## Ni<sub>7</sub>Fe<sub>2</sub>S<sub>8</sub> (space group No. 166)
r2SCAN results
density: 5.00 g/cm³
cohesive energy: 4.33 eV/atom
states at Fermi level: 0.295 per eV per atom

## In6Ga (space group Pbcm)
r²SCAN, from the optical spectrum results
plasma energy of the free electrons: 5.77 eV

## Li2ZnTiO4 (space group Pmn21)
r²SCAN+U results
bulk modulus: 90 GPa

## NbTeS<sub>4</sub> (space group No. 2)
vdW-DF3-opt2 results
energy of formation: -0.56 eV/atom

## 2H-SiC (space group No. 186), carriers: electrons
PBEsol, with HSE06's band energies results
electron mobility from full matrix elements, along the best axis: 2300 cm²/(V s)
electron mobility in the basal plane, where the crystal is tetragonal, trigonal or hexagonal: 1400 cm²/(V s)
electron mobility along c: 2300 cm²/(V s)
weighted electron mobility, the mobility times the density-of-states mass to the power 3/2: 710 cm²/(V s)
momentum relaxation time of electrons: 340 fs
size of the Seebeck coefficient with 10¹⁸ electrons per cm³, by that model: 370 μV/K

## Pd<sub>2</sub>AgZn (space group No. 139)
r2SCAN results
volume: 15.1 Å³/atom

## ThMo<sub>2</sub>O<sub>8</sub> (space group No. 164)
r2SCAN results
remark: with a line 75% as strong at 986 cm⁻¹
strongest Raman line between 700 and 1400 cm⁻¹: 734 cm⁻¹

## CsInSb<sub>4</sub> (space group No. 62), temperature: 600, bands: hse06, carriers: electrons, doping: 19
r²SCAN's bands fitted to HSE06's (with spin-orbit coupling) results
band gap of the bands used, in HSE06 with spin-orbit coupling: 0.60 eV

## Mg<sub>2</sub>Cd<sub>3</sub>Se<sub>5</sub> (space group No. 119)
an independent-particle absorption spectrum (r²SCAN, shifted to G0W0's gap) results
calculated height of the onset of absorption above the band gap: 0.03 eV
birefringence at 589 nm: 0.004
refractive index at 589 nm: 2.37

## La10Se9S10 (space group P-4)
r2SCAN results
calculated band gap: 0.33 eV

## Mg<sub>4</sub>Pt<sub>3</sub>H<sub>5</sub> (space group No. 107)
r2SCAN results
density: 8.48 g/cm³
energy above competing phases: 28 meV/atom
cohesive energy: 3.52 eV/atom
states at Fermi level: 0.15 per eV per atom

## MgBe<sub>5</sub>Pd<sub>2</sub>Te<sub>8</sub> (space group No. 115)
r²SCAN+rVV10 results
calculated band gap: 0.46 eV

## half-Heusler ZrNiGe (space group F-43m)
PBEsol results
calculated least direct gap: 1.00 eV

## MgPtO<sub>3</sub> (space group No. 14)
r2SCAN results
bulk modulus: 190 GPa

## Al<sub>5</sub>Sb<sub>3</sub>Te<sub>3</sub> (space group No. 25)
r²SCAN+rVV10 results
net moment: 0.00 μB/atom

## Ba<sub>2</sub>GeTe (space group No. 63)
r²SCAN+rVV10 results
energy of formation: -1.36 eV/atom